First-principles data

| crystal | symmetry | case | theory | remark | result |
|---|---|---|---|---|---|
| AuTe2I | Pmma | +0.5% [001] uniaxial strain | DFT (r2SCAN) | - | longest Au bond length in the first coordination shell 2.713 angstrom; avg. transverse strain ε<sub>T</sub> -0.183 % |
| orthorhombic Na<sub>4</sub>Au<sub>3</sub> | Cmmm | biaxially strained by +1% in the (001) plane | DFT-PBEsol | - | longest Au bond length in the first coordination shell 3.083 angstrom; perpendicular strain ε<sub>⊥</sub> along the (001) normal -0.245 % |
| orthorhombic AuAg<sub>9</sub>In<sub>2</sub> | Cmmm | biaxially strained by +1.2% in the (001) plane | DFT-PBE | - | longest Au bond length in the first coordination shell 3.006 angstrom; perpendicular strain ε<sub>⊥</sub> along the (001) normal -1.915 % |
| monoclinic AuSbS<sub>2</sub> | C2/m | pressurized to 0.5 GPa | DFT-PBE | - | longest Au bond length in the first coordination shell 2.587 angstrom; relative volume variation -1.180 % |
| orthorhombic AuCu<sub>3</sub>Sn<sub>4</sub> | Pmma | biaxially strained by +2% in the (001) plane | DFT (r2SCAN) | - | longest Au bond length in the first coordination shell 2.930 angstrom; perpendicular strain ε<sub>⊥</sub> along the (001) normal -1.875 % |
| monoclinic AuAg<sub>2</sub>Cu<sub>2</sub>In<sub>7</sub> | P2 | pressurized to 6 GPa | DFT (r2SCAN) | - | longest Au bond length in the first coordination shell 3.554 angstrom; relative volume variation -6.790 % |
| monoclinic Sc<sub>2</sub>Nb<sub>2</sub>AuCu | Cm | biaxially strained by -1.5% in the (001) plane | DFT-PBEsol | - | longest Au bond length in the first coordination shell 3.119 angstrom |
| orthorhombic AuBiCl<sub>4</sub> | Cmmm | pressurized to 6 GPa | PBE+D3(BJ) | - | longest Au bond length in the first coordination shell 2.574 angstrom; relative volume variation -12.78 % |
| orthorhombic AuCuSn<sub>2</sub> | Pnnm | biaxially strained by +1.5% in the (100) plane | DFT-PBE | - | longest Au bond length in the first coordination shell 2.895 angstrom; perpendicular strain ε<sub>⊥</sub> along the (100) normal -0.915 % |
| AuIn4 | Ccce | -2% biaxial strain in the (010) plane | DFT (r2SCAN) | - | longest Au bond length in the first coordination shell 2.855 angstrom; perpendicular strain ε<sub>⊥</sub> along the (010) normal 2.756 % |
| AuAg3In3Ga | Amm2 | -3% biaxial strain in the (010) plane | DFT-PBE | doubtful | longest Au bond length in the first coordination shell 3.296 angstrom |
| orthorhombic Sr<sub>3</sub>Ca<sub>3</sub>Au<sub>2</sub>ZnHg | Amm2 | - | DFT-PBEsol | - | longest Au bond length in the first coordination shell 3.377 angstrom |